Relaxed structures from a DFT study of Ga on Si's site next to S on Si's site in Si (Fd-3m)

They can include metastable forms and reference structures, such as a clean host or a free molecule. Learned potentials proposed many of the starting structures, and made any amorphous part.

A periodic cell (GaSSi214, net moment 1 μB), relaxed in HSE06:
216
Lattice="16.3327 0 0 0 0 16.3327 0 -16.3327 0" pbc="T T T"
Si 0.679 -15.652 0.68
Si 6.13 -15.648 0.655
Si 11.586 -15.635 0.741
Si 3.405 -12.933 0.68
Si 8.848 -12.931 0.68
Si 14.294 -12.927 0.68
Si 0.683 -10.205 0.681
Si 6.124 -10.208 0.681
Si 11.569 -10.21 0.68
Si 3.405 -7.483 0.682
Si 8.848 -7.489 0.679
Si 14.289 -7.484 0.68
Si 0.68 -4.764 0.681
Si 6.119 -4.77 0.694
Si 11.573 -4.759 0.655
Si 3.399 -2.04 0.679
Si 14.29 -2.041 0.679
S 8.775 -2.113 0.752
Si 4.771 -14.3 2.042
Si 15.654 -14.289 2.044
Si 2.044 -11.57 2.042
Si 7.488 -11.57 2.04
Si 12.932 -11.567 2.043
Si 4.764 -8.847 2.041
Si 10.209 -8.849 2.041
Si 15.651 -8.845 2.042
Si 2.041 -6.124 2.041
Si 7.485 -6.132 2.042
Si 12.921 -6.117 2.042
Si 4.757 -3.403 2.042
Si 15.651 -3.401 2.039
Si 2.039 -0.68 2.041
Si 10.224 -14.266 2.056
Si 10.247 -3.445 2.084
Si 12.956 -0.664 2.056
Si 7.443 -0.642 2.084
Si 3.402 -15.653 3.4
Si 14.309 -15.651 3.421
Si 8.872 -15.648 3.397
Si 0.682 -12.929 3.403
Si 6.128 -12.933 3.399
Si 11.57 -12.912 3.421
Si 3.404 -10.208 3.402
Si 8.846 -10.208 3.403
Si 14.292 -10.206 3.403
Si 0.68 -7.485 3.402
Si 6.122 -7.488 3.405
Si 11.568 -7.486 3.4
Si 3.4 -4.766 3.405
Si 8.833 -4.77 3.408
Si 14.288 -4.76 3.399
Si 6.119 -2.055 3.409
Si 0.68 -2.042 3.403
Si 11.573 -2.016 3.397
Si 2.043 -14.291 4.764
Si 7.485 -14.3 4.756
Si 12.933 -14.288 4.767
Si 4.766 -11.57 4.761
Si 10.208 -11.559 4.774
Si 15.653 -11.568 4.764
Si 2.041 -8.847 4.763
Si 7.486 -8.847 4.763
Si 12.93 -8.846 4.764
Si 4.763 -6.125 4.764
Si 10.213 -6.122 4.761
Si 15.651 -6.123 4.761
Si 2.041 -3.402 4.763
Si 7.485 -3.403 4.771
Si 12.921 -3.403 4.756
Si 4.766 -0.675 4.761
Si 10.212 -0.676 4.772
Si 15.662 -0.68 4.774
Si 0.685 -15.651 6.13
Si 6.127 -15.653 6.125
Si 11.574 -15.648 6.13
Si 3.404 -12.929 6.123
Si 8.848 -12.933 6.122
Si 14.293 -12.928 6.128
Si 0.681 -10.208 6.125
Si 6.125 -10.208 6.124
Si 11.57 -10.203 6.13
Si 3.402 -7.486 6.125
Si 8.846 -7.483 6.122
Si 14.292 -7.485 6.123
Si 0.68 -4.763 6.124
Si 6.122 -4.766 6.127
Si 11.568 -4.761 6.125
Si 3.405 -2.043 6.122
Si 8.848 -2.04 6.128
Si 14.289 -2.041 6.123
Si 4.763 -14.291 7.485
Si 10.207 -14.29 7.488
Si 15.652 -14.291 7.489
Si 2.041 -11.569 7.486
Si 7.485 -11.57 7.484
Si 12.93 -11.569 7.489
Si 4.764 -8.847 7.486
Si 10.207 -8.845 7.484
Si 15.652 -8.847 7.486
Si 2.041 -6.124 7.486
Si 7.486 -6.124 7.486
Si 12.93 -6.125 7.485
Si 4.764 -3.402 7.486
Si 10.209 -3.402 7.488
Si 15.651 -3.403 7.484
Si 2.044 -0.681 7.484
Si 7.486 -0.68 7.488
Si 12.931 -0.681 7.488
Si 3.397 -15.651 8.842
Si 8.847 -15.652 8.849
Si 0.679 -12.93 8.848
Si 6.124 -12.929 8.845
Si 3.402 -10.208 8.847
Si 8.846 -10.205 8.844
Si 14.292 -10.209 8.848
Si 0.681 -7.486 8.846
Si 6.125 -7.485 8.847
Si 11.57 -7.491 8.842
Si 3.404 -4.763 8.847
Si 8.846 -4.764 8.847
Si 14.292 -4.764 8.845
Si 0.683 -2.042 8.844
Si 6.124 -2.042 8.847
Si 11.569 -2.041 8.848
Si 14.29 -15.653 8.85
Si 11.569 -12.931 8.85
Si 2.039 -14.291 10.208
Si 7.484 -14.289 10.206
Si 12.925 -14.296 10.215
Si 4.763 -11.569 10.207
Si 10.205 -11.566 10.205
Si 15.65 -11.571 10.21
Si 2.041 -8.847 10.208
Si 7.485 -8.845 10.209
Si 12.93 -8.85 10.208
Si 4.766 -6.123 10.209
Si 10.208 -6.135 10.197
Si 15.653 -6.126 10.207
Si 2.044 -3.403 10.209
Si 7.488 -3.401 10.208
Si 12.932 -3.405 10.206
Si 4.753 -0.68 10.197
Si 10.208 -0.68 10.21
Si 15.655 -0.683 10.205
Si 0.677 -15.653 11.57
Si 6.106 -15.651 11.551
Si 11.564 -15.658 11.581
Si 3.399 -12.928 11.567
Si 8.847 -12.928 11.566
Si 14.288 -12.933 11.572
Si 0.679 -10.209 11.568
Si 6.124 -10.206 11.568
Si 11.569 -10.211 11.57
Si 3.404 -7.485 11.568
Si 8.848 -7.484 11.571
Si 14.293 -7.489 11.567
Si 0.682 -4.764 11.568
Si 6.128 -4.76 11.572
Si 11.57 -4.782 11.551
Si 3.405 -2.041 11.571
Si 8.848 -2.041 11.57
Si 14.294 -2.041 11.566
Si 4.76 -14.288 12.927
Si 10.191 -14.296 12.935
Si 15.645 -14.296 12.935
Si 2.039 -11.569 12.93
Si 7.484 -11.568 12.928
Si 12.925 -11.576 12.935
Si 4.763 -8.846 12.929
Si 10.207 -8.849 12.929
Si 15.652 -8.85 12.93
Si 2.043 -6.125 12.929
Si 7.485 -6.117 12.939
Si 12.933 -6.128 12.927
Si 4.771 -3.404 12.939
Si 10.224 -3.417 12.904
Si 15.654 -3.405 12.928
Si 2.039 -0.681 12.929
Si 7.471 -0.664 12.905
Si 12.925 -0.697 12.935
Si 14.279 -15.657 14.296
Si 3.397 -15.648 14.286
Si 8.786 -15.635 14.274
Si 0.677 -12.931 14.291
Si 6.106 -12.912 14.29
Si 11.564 -12.943 14.296
Si 3.397 -10.203 14.29
Si 8.847 -10.21 14.291
Si 14.29 -10.211 14.291
Si 0.685 -7.491 14.29
Si 6.127 -7.486 14.292
Si 11.574 -7.492 14.286
Si 3.402 -4.761 14.292
Si 8.872 -4.758 14.287
Si 14.309 -4.782 14.29
Si 11.586 -2.102 14.274
Si 0.679 -2.041 14.291
Si 6.13 -2.016 14.287
Si 7.471 -14.266 15.636
Si 4.766 -6.123 15.646
Si 10.212 -6.133 15.648
Si 7.443 -3.445 15.613
Si 12.956 -3.417 15.636
Si 4.755 -0.677 15.648
Ga 10.268 -0.62 15.592
Si 2.039 -14.29 15.653
Si 12.925 -14.296 15.669
Si 4.753 -11.559 15.652
Si 10.208 -11.571 15.652
Si 15.655 -11.566 15.655
Si 2.044 -8.845 15.653
Si 7.486 -8.849 15.651
Si 12.931 -8.849 15.653
Si 15.662 -6.136 15.652
Si 2.039 -3.402 15.651
Si 15.65 -0.68 15.652

A periodic cell (GaSSi214, charge +1), relaxed in HSE06:
216
Lattice="16.3327 0 0 0 0 16.3327 0 -16.3327 0" pbc="T T T"
Si 0.68 -15.65 0.678
Si 6.13 -15.651 0.685
Si 11.568 -15.651 0.679
Si 3.403 -12.929 0.682
Si 8.848 -12.929 0.68
Si 14.29 -12.929 0.679
Si 0.681 -10.203 0.686
Si 6.126 -10.209 0.68
Si 11.568 -10.209 0.68
Si 3.403 -7.487 0.678
Si 8.847 -7.487 0.68
Si 14.29 -7.491 0.685
Si 0.681 -4.766 0.679
Si 6.126 -4.765 0.678
Si 11.568 -4.764 0.682
Si 3.405 -2.042 0.679
Si 8.842 -2.042 0.686
Si 14.289 -2.041 0.678
Si 4.765 -14.29 2.042
Si 10.207 -14.29 2.04
Si 15.652 -14.29 2.039
Si 2.042 -11.574 2.046
Si 7.486 -11.569 2.041
Si 12.929 -11.568 2.04
Si 4.764 -8.849 2.04
Si 10.208 -8.848 2.041
Si 15.652 -8.843 2.046
Si 2.042 -6.127 2.038
Si 7.487 -6.125 2.04
Si 12.928 -6.126 2.042
Si 4.766 -3.403 2.038
Si 10.213 -3.403 2.046
Si 15.65 -3.404 2.036
Si 2.043 -0.679 2.036
Si 7.481 -0.68 2.046
Si 12.929 -0.681 2.039
Si 3.401 -15.654 3.4
Si 8.842 -15.651 3.397
Si 14.284 -15.645 3.396
Si 0.678 -12.939 3.411
Si 6.125 -12.93 3.402
Si 11.566 -12.927 3.4
Si 3.403 -10.21 3.402
Si 8.847 -10.209 3.402
Si 14.29 -10.203 3.397
Si 0.685 -7.483 3.405
Si 6.128 -7.489 3.399
Si 11.568 -7.486 3.402
Si 3.411 -4.773 3.393
Si 8.849 -4.765 3.402
Si 14.292 -4.762 3.4
Si 0.681 -2.042 3.391
Si 6.122 -2.046 3.405
Si 11.578 -2.039 3.411
Si 2.045 -3.406 4.74
Si 15.651 -0.679 4.745
Si 2.048 -14.305 4.777
Si 7.486 -14.29 4.763
Si 12.926 -14.287 4.761
Si 4.764 -11.571 4.764
Si 10.207 -11.568 4.764
Si 15.651 -11.559 4.754
Si 2.042 -8.851 4.762
Si 7.487 -8.849 4.763
Si 12.928 -8.847 4.763
Si 4.768 -6.129 4.76
Si 10.21 -6.125 4.764
Si 15.644 -6.126 4.763
Si 7.489 -3.403 4.762
Si 12.944 -3.409 4.777
Si 4.764 -0.672 4.763
Si 10.198 -0.68 4.754
Si 0.644 -15.657 6.136
Si 6.128 -15.654 6.126
Si 11.55 -15.649 6.106
Si 3.399 -12.93 6.128
Si 8.846 -12.929 6.125
Si 14.288 -12.912 6.106
Si 0.681 -10.209 6.123
Si 6.126 -10.21 6.124
Si 11.568 -10.207 6.125
Si 3.411 -7.496 6.116
Si 8.849 -7.487 6.124
Si 14.292 -7.489 6.126
Si 0.712 -4.778 6.11
Si 6.135 -4.773 6.116
Si 11.569 -4.761 6.128
Si 3.417 -2.074 6.11
Si 8.848 -2.042 6.123
Si 14.296 -2.005 6.136
Si 4.75 -14.305 7.479
Si 10.206 -14.288 7.485
Si 15.635 -14.261 7.476
Si 2.039 -11.569 7.488
Si 7.481 -11.574 7.485
Si 12.927 -11.568 7.485
Si 4.766 -8.851 7.486
Si 15.65 -8.853 7.484
Si 10.213 -8.842 7.485
Si 2.045 -6.148 7.482
Si 7.489 -6.127 7.485
Si 12.944 -6.111 7.479
Si 4.787 -3.406 7.482
Si 10.207 -3.401 7.488
Si 15.653 -3.436 7.453
Si 2.075 -0.681 7.453
Si 7.492 -0.679 7.484
Si 12.899 -0.663 7.476
Si 8.849 -15.65 8.847
Si 14.26 -15.621 8.785
Si 0.679 -12.927 8.849
Si 6.116 -12.939 8.85
Si 11.561 -12.923 8.848
Si 3.405 -10.209 8.846
Si 8.842 -10.203 8.846
Si 14.289 -10.21 8.847
Si 0.681 -7.498 8.847
Si 6.122 -7.483 8.843
Si 11.578 -7.477 8.85
Si 3.417 -4.778 8.815
Si 8.848 -4.766 8.846
S 0.747 -2.108 8.78
Si 6.137 -2.042 8.847
Si 11.566 -2.04 8.849
Si 3.392 -15.657 8.884
Si 14.295 -4.753 8.884
Si 2.052 -14.261 10.225
Si 7.488 -14.29 10.208
Si 12.925 -14.286 10.199
Si 4.773 -11.559 10.209
Si 10.201 -11.563 10.208
Si 15.65 -11.569 10.21
Si 2.043 -8.853 10.21
Si 7.481 -8.843 10.208
Si 12.929 -8.849 10.208
Si 4.764 -6.126 10.216
Si 10.198 -6.135 10.209
Si 15.651 -6.144 10.209
Si 2.074 -3.436 10.207
Si 7.492 -3.404 10.21
Si 12.899 -3.413 10.225
Si 4.782 -0.679 10.209
Si 10.208 -0.678 10.21
Ga 15.551 -0.579 10.309
Si 11.576 -15.654 11.567
Si 0.743 -15.621 11.6
Si 6.131 -15.645 11.576
Si 3.422 -12.912 11.572
Si 8.848 -12.929 11.57
Si 14.293 -12.937 11.567
Si 0.68 -10.21 11.571
Si 6.13 -10.203 11.57
Si 11.568 -10.209 11.57
Si 3.401 -7.489 11.568
Si 8.842 -7.491 11.57
Si 14.284 -7.493 11.576
Si 0.644 -4.753 11.565
Si 6.127 -4.762 11.568
Si 11.55 -4.783 11.572
Si 14.259 -2.104 11.601
Si 3.392 -2.005 11.564
Si 8.849 -2.041 11.571
Si 4.767 -14.287 12.934
Si 10.211 -14.294 12.928
Si 15.661 -14.286 12.935
Si 2.042 -11.568 12.933
Si 7.487 -11.568 12.931
Si 12.932 -11.573 12.928
Si 4.765 -8.847 12.932
Si 10.207 -8.849 12.931
Si 15.652 -8.849 12.931
Si 2.048 -6.111 12.916
Si 7.486 -6.126 12.932
Si 12.926 -6.128 12.934
Si 4.75 -3.409 12.916
Si 10.206 -3.404 12.933
Si 7.488 -0.681 12.931
Si 12.925 -0.69 12.935
Si 15.635 -3.413 12.961
Si 2.052 -0.663 12.961
Si 8.848 -15.651 14.292
Si 14.293 -15.654 14.284
Si 3.422 -15.649 14.31
Si 0.679 -12.922 14.299
Si 6.128 -12.927 14.294
Si 11.57 -12.931 14.29
Si 3.403 -10.207 14.292
Si 8.848 -10.209 14.292
Si 14.29 -10.209 14.292
Si 0.678 -7.477 14.282
Si 6.125 -7.486 14.292
Si 11.566 -7.489 14.294
Si 3.399 -4.761 14.291
Si 8.846 -4.764 14.292
Si 14.288 -4.783 14.31
Si 0.678 -2.04 14.294
Si 6.116 -2.039 14.282
Si 11.561 -2.04 14.299
Si 12.932 -14.294 15.649
Si 2.042 -8.842 15.647
Si 7.481 -3.403 15.647
Si 2.042 -14.288 15.654
Si 7.487 -14.29 15.653
Si 4.764 -11.568 15.653
Si 10.209 -11.57 15.651
Si 15.652 -11.563 15.659
Si 7.486 -8.848 15.652
Si 12.929 -8.849 15.653
Si 4.764 -6.125 15.65
Si 10.207 -6.125 15.653
Si 15.651 -6.135 15.662
Si 2.039 -3.401 15.653
Si 12.927 -3.404 15.654
Si 4.773 -0.68 15.662
Si 10.201 -0.681 15.659
Si 15.65 -0.678 15.652

A periodic cell (GaSSi214, charge +1), relaxed in HSE06:
216
Lattice="16.3327 0 0 0 0 16.3327 0 -16.3327 0" pbc="T T T"
Si 6.135 -15.657 0.643
Si 11.564 -4.753 0.643
Si 0.678 -15.651 0.68
Si 11.6 -15.621 0.743
Si 3.411 -12.939 0.677
Si 8.849 -12.927 0.678
Si 14.299 -12.923 0.679
Si 0.685 -10.203 0.681
Si 6.122 -10.21 0.681
Si 11.571 -10.21 0.68
Si 3.405 -7.483 0.685
Si 8.847 -7.498 0.68
Si 14.282 -7.478 0.677
Si 0.679 -4.766 0.681
Si 6.11 -4.778 0.712
S 8.779 -2.109 0.747
Si 3.391 -2.042 0.681
Si 14.294 -2.04 0.678
Si 4.777 -14.306 2.048
Si 15.653 -14.289 2.042
Si 2.046 -11.574 2.042
Si 7.488 -11.569 2.039
Si 12.933 -11.568 2.042
Si 4.762 -8.851 2.042
Si 10.209 -8.853 2.043
Si 15.647 -8.842 2.042
Si 2.038 -6.127 2.042
Si 7.482 -6.148 2.045
Si 12.916 -6.112 2.048
Si 4.74 -3.407 2.045
Si 15.652 -3.401 2.039
Si 2.036 -0.679 2.043
Si 10.225 -14.261 2.052
Si 10.207 -3.436 2.075
Si 7.452 -0.681 2.075
Si 12.96 -0.663 2.052
Si 3.4 -15.654 3.401
Si 8.884 -15.657 3.392
Si 14.31 -15.649 3.421
Si 0.682 -12.93 3.403
Si 6.128 -12.93 3.399
Si 11.572 -12.912 3.421
Si 3.402 -10.211 3.403
Si 8.846 -10.209 3.405
Si 14.292 -10.207 3.403
Si 0.678 -7.487 3.403
Si 6.116 -7.496 3.411
Si 11.567 -7.489 3.401
Si 3.393 -4.773 3.411
Si 8.815 -4.778 3.417
Si 14.291 -4.761 3.399
Si 6.11 -2.074 3.417
Si 0.679 -2.042 3.405
Si 11.564 -2.005 3.392
Si 2.041 -14.29 4.765
Si 7.479 -14.306 4.75
Si 12.934 -14.287 4.767
Si 4.764 -11.571 4.763
Si 10.209 -11.56 4.773
Si 15.653 -11.568 4.764
Si 7.485 -8.851 4.765
Si 2.04 -8.849 4.764
Si 12.931 -8.847 4.765
Si 4.76 -6.129 4.768
Si 10.216 -6.126 4.764
Si 15.65 -6.125 4.764
Si 2.038 -3.403 4.765
Si 7.482 -3.407 4.787
Si 12.916 -3.409 4.75
Si 4.763 -0.672 4.764
Si 10.209 -0.68 4.782
Si 15.662 -0.68 4.773
Si 0.685 -15.652 6.13
Si 6.126 -15.654 6.127
Si 11.576 -15.645 6.131
Si 3.402 -12.93 6.125
Si 8.85 -12.939 6.116
Si 14.294 -12.928 6.127
Si 0.68 -10.209 6.126
Si 6.124 -10.211 6.126
Si 11.57 -10.203 6.13
Si 3.399 -7.489 6.128
Si 8.842 -7.483 6.122
Si 14.291 -7.486 6.125
Si 0.678 -4.765 6.126
Si 6.116 -4.773 6.135
Si 11.567 -4.763 6.127
Si 3.405 -2.046 6.122
Si 8.847 -2.042 6.137
Si 14.282 -2.039 6.116
Si 4.762 -14.29 7.486
Si 10.207 -14.29 7.488
Si 15.653 -14.29 7.487
Si 2.041 -11.569 7.486
Si 7.485 -11.574 7.481
Si 12.931 -11.568 7.487
Si 4.763 -8.849 7.487
Si 10.208 -8.843 7.481
Si 15.652 -8.848 7.486
Si 2.04 -6.125 7.487
Si 7.485 -6.127 7.489
Si 12.931 -6.126 7.486
Si 4.762 -3.403 7.489
Si 10.209 -3.404 7.492
Si 15.647 -3.403 7.481
Si 2.046 -0.68 7.481
Si 7.484 -0.679 7.492
Si 12.931 -0.681 7.488
Si 3.397 -15.652 8.842
Si 8.847 -15.651 8.849
Si 14.292 -15.651 8.848
Si 0.68 -12.929 8.847
Si 6.124 -12.93 8.846
Si 11.57 -12.929 8.848
Si 3.402 -10.209 8.847
Si 8.846 -10.203 8.842
Si 14.292 -10.209 8.847
Si 0.68 -7.487 8.847
Si 6.124 -7.487 8.849
Si 11.57 -7.491 8.842
Si 3.402 -4.765 8.849
Si 8.846 -4.766 8.848
Si 14.292 -4.764 8.846
Si 0.685 -2.043 8.842
Si 6.122 -2.042 8.848
Si 11.571 -2.041 8.849
Si 2.04 -14.29 10.207
Si 7.485 -14.289 10.206
Si 12.927 -14.294 10.211
Si 4.763 -11.568 10.207
Si 10.207 -11.563 10.201
Si 15.651 -11.57 10.209
Si 2.041 -8.848 10.208
Si 7.485 -8.842 10.213
Si 12.931 -8.849 10.207
Si 4.764 -6.125 10.21
Si 10.209 -6.135 10.198
Si 15.653 -6.125 10.207
Si 2.046 -3.403 10.213
Si 7.488 -3.401 10.207
Si 12.933 -3.404 10.206
Si 4.754 -0.68 10.198
Si 10.21 -0.678 10.208
Si 15.658 -0.681 10.201
Si 0.679 -15.651 11.568
Si 11.567 -15.654 11.576
Si 6.106 -15.649 11.55
Si 3.4 -12.928 11.566
Si 8.848 -12.923 11.561
Si 14.29 -12.931 11.57
Si 0.68 -10.209 11.568
Si 6.124 -10.207 11.568
Si 11.57 -10.209 11.568
Si 3.402 -7.486 11.568
Si 8.85 -7.478 11.577
Si 14.294 -7.489 11.566
Si 0.682 -4.764 11.568
Si 6.128 -4.761 11.569
Si 11.572 -4.783 11.55
Si 3.411 -2.039 11.577
Si 8.849 -2.04 11.566
Si 14.299 -2.041 11.561
Si 4.761 -14.287 12.926
Si 10.198 -14.286 12.925
Si 15.649 -14.294 12.932
Si 2.04 -11.568 12.929
Si 7.485 -11.568 12.927
Si 12.927 -11.573 12.932
Si 4.762 -8.847 12.928
Si 10.207 -8.849 12.929
Si 15.653 -8.849 12.929
Si 2.041 -6.126 12.928
Si 7.479 -6.112 12.944
Si 12.934 -6.128 12.926
Si 4.777 -3.409 12.944
Si 10.225 -3.413 12.899
Si 15.653 -3.404 12.927
Si 2.039 -0.681 12.929
Si 7.475 -0.663 12.899
Si 12.935 -0.69 12.925
Si 14.284 -15.655 14.293
Si 3.396 -15.645 14.284
Si 8.785 -15.621 14.259
Si 0.679 -12.929 14.29
Si 6.106 -12.912 14.288
Si 11.567 -12.937 14.293
Si 3.397 -10.204 14.29
Si 8.847 -10.21 14.289
Si 14.292 -10.209 14.29
Si 0.685 -7.491 14.29
Si 6.126 -7.489 14.292
Si 11.576 -7.493 14.284
Si 3.4 -4.763 14.292
Si 8.884 -4.753 14.295
Si 14.31 -4.783 14.288
Si 11.6 -2.104 14.259
Si 0.678 -2.041 14.289
Si 6.135 -2.005 14.295
Si 7.475 -14.261 15.635
Si 10.21 -11.569 15.65
Si 4.763 -6.126 15.644
Si 12.96 -3.413 15.635
Si 15.652 -0.678 15.65
Ga 10.31 -0.579 15.55
Si 2.039 -14.29 15.652
Si 12.935 -14.286 15.661
Si 4.754 -11.56 15.651
Si 15.658 -11.563 15.652
Si 7.484 -8.853 15.65
Si 2.046 -8.843 15.652
Si 12.931 -8.849 15.652
Si 10.209 -6.144 15.651
Si 15.662 -6.135 15.651
Si 2.036 -3.404 15.65
Si 7.452 -3.436 15.652
Si 4.745 -0.68 15.651
